Simulation summary

Compound	Symmetry	System	Method	Result
cadmium(II) oxide (CdO)	No. 186	n-type conduction	HSE06+SOC	Seebeck coefficient (1e+18 cm⁻³ doping, 600 K) -353 μV/K; Seebeck coefficient (1e+19 cm⁻³ doping, 600 K) -171 μV/K; Seebeck coefficient (1e+20 cm⁻³ doping, 600 K) -56 μV/K
Ba₂Cu₂FeF₁₂	No. 2	-	PBEsol+U	strongest infrared line wavenumber 414 cm-1; IR intensity of the most intense mode 558 km/mol; summed IR intensity ΣI_IR 4087 km/mol; highest polar LO phonon frequency 682 cm-1
Li2O	Pnma	at 300 K	r2SCAN	κL along a 4.1 W/mK; κph ∥ b 4.0 W/mK; κL along c 3.7 W/mK
Na₂PtH₄	No. 139	valence-band holes	HSE06+SOC	highest power factor normalised by the relaxation time at 300 K 14 ×10¹⁰ W/(m K² s); highest power factor normalised by the relaxation time at 600 K 21 ×10¹⁰ W/(m K² s); highest power factor normalised by the relaxation time at 900 K 20 ×10¹⁰ W/(m K² s)
DyAgTe₂	No. 113	n-type conduction	HSE06	Seebeck coefficient (1e+18 cm⁻³ doping, 900 K) -665 μV/K; Seebeck coefficient (1e+19 cm⁻³ doping, 900 K) -468 μV/K; Seebeck coefficient (1e+20 cm⁻³ doping, 900 K) -278 μV/K; Seebeck coefficient (1e+21 cm⁻³ doping, 900 K) -128 μV/K
Mg4GeSi	P4/mmm	electrons	HSE06+SOC	Seebeck coefficient (1e+18 cm⁻³ doping, 600 K) -250 μV/K; Seebeck coefficient (1e+19 cm⁻³ doping, 600 K) -272 μV/K; Seebeck coefficient (1e+20 cm⁻³ doping, 600 K) -140 μV/K
GaSiO₃	No. 162	temperature: 600 K	r2SCAN	phononic part of the thermal conductivity 17 W/mK; lattice thermal conductivity without isotope scattering 17 W/mK; phonon thermal conductivity κph in grains of size 100 nm 9.0 W/mK; phonon thermal diffusivity 5.3 mm²/s; ρc_v 3.18 MJ/(m³ K); specific-heat-weighted anharmonic phonon linewidth in percent of frequency 1.8
dibarium trisilicate (Ba₂Si₃O₈)	No. 14	temperature: 600 K	r2SCAN	percentage ratio of third-order to harmonic forces under classical thermal sampling 20; four-phonon percentage of the total scattering rate of heat-carrying phonons 24; Wigner coherence term as a percentage of total κL 51
YBi₂O₄F	No. 123	valence-band holes	HSE06+SOC	Seebeck coefficient (1e+18 cm⁻³ doping, 300 K) 662 μV/K; Seebeck coefficient (1e+19 cm⁻³ doping, 300 K) 464 μV/K; Seebeck coefficient (1e+20 cm⁻³ doping, 300 K) 270 μV/K; Seebeck coefficient (1e+21 cm⁻³ doping, 300 K) 98 μV/K
In₅As₃S₃	No. 25	temperature: 600 K	r2SCAN+rVV10	cutoff frequency for 50% of the phonon heat transport in 100 nm grains 38 cm-1; cutoff frequency for 90% of the phonon heat transport in 100 nm grains 107 cm-1
InAlO₃	No. 194	n-type conduction	HSE06+SOC	Seebeck coefficient (1e+18 cm⁻³ doping, 900 K) -482 μV/K; Seebeck coefficient (1e+19 cm⁻³ doping, 900 K) -287 μV/K; Seebeck coefficient (1e+20 cm⁻³ doping, 900 K) -120 μV/K
Co2AlO4	Imma	at 300 K	r2SCAN+U	cutoff frequency for 50% of the phonon heat transport in 100 nm grains 141 cm-1; cutoff frequency for 90% of the phonon heat transport in 100 nm grains 339 cm-1